DFT results

ωB97M-V/SMD//B3LYP-D4 gives the second intermediate in the aqueous cleavage of the Si-N bond of Si(CH3)(OH)2-NHSiH3 (a cluster model of SiCN) by HF with H3O⁺ (3 further explicit waters, etchant at 1 mol/L, its parts already together, associative path; at this point: adduct) a Si-N WBO (bond to leaving group) of 0.40, an IAO charge on the central Si atom of 1.82 e, a leaving N atom charge (IAO) of -0.95 e and a Si-F Wiberg bond order (new bond) of 0.52.
ωB97M-V/SMD//B3LYP-D4 gives the third intermediate in the aqueous cleavage of the Si-N bond of Si(NHSiH3)(NH2)2-NH2 (a cluster model of silicon nitride) by H3PO4 (3 further explicit waters, etchant at 1 mol/L, associative path; at this point: adduct) a Si-N WBO (bond to leaving group) of 0.49, an IAO charge on the central Si atom of 1.76 e, a leaving N atom charge (IAO) of -0.78 e and a Si-O Wiberg bond order (new bond) of 0.79.